{"compound": "initially clean monoclinic HfO2(-111) with 0.8 HCl per nm² adsorbed", "system": "reaction HCl(g) → HCl(surface, split or whole), simulation cell with a 1.31 nm² cross-section parallel to the surface", "method": "r²SCAN+rVV10", "remark": "not checked against measurements", "mean reaction energy (from zero up to this coverage) [eV]": -2.22}
{"compound": "Cl-terminated Si(100)-(2×1), one Cl per dimer atom, after substituting F for 0.8 Cl per nm²", "system": "reaction Cl(surface) + HF(g) → F(surface) + HCl(g), simulation cell with a 1.18 nm² cross-section parallel to the surface", "method": "RPA@PBEsol//r²SCAN+rVV10", "remark": "r2SCAN+rVV10 missed its lab check on metals", "mean reaction energy (from zero up to this coverage) [eV]": -0.14}
{"compound": "initially clean Cu(110) after adsorption of 8.4 Br atoms per nm²", "system": "reaction Br(g) → Br(surface), simulation cell with a 0.72 nm² cross-section parallel to the surface", "method": "rev-vdW-DF2//r²SCAN+rVV10", "remark": "r2SCAN+rVV10 missed its lab check", "mean reaction energy (from zero up to this coverage) [eV]": -3.01}
{"compound": "initially clean Al(111) after adsorption of 3.6 Br atoms per nm²", "system": "reaction HBr(g) → Br(surface) + 1/2 H2(g), simulation cell with a 0.83 nm² cross-section parallel to the surface", "method": "RPBE//r²SCAN+rVV10", "remark": "r2SCAN+rVV10 missed its lab check", "mean reaction energy (from zero up to this coverage) [eV]": -0.94}